SnBa₂S₃F₂ (Pnma) by r2SCAN => electric field gradient Vzz at F 0.167 ×10²¹ V/m², quadrupole asymmetry parameter for fluorine 0.96
Co₇Sc₃B₂ (R-3m) by r2SCAN => electric field gradient Vzz at B -0.56 ×10²¹ V/m², quadrupole asymmetry parameter for boron 0.00, B NQCC (absolute value) 0.554 MHz, highest NQR transition frequency for B 0.277 MHz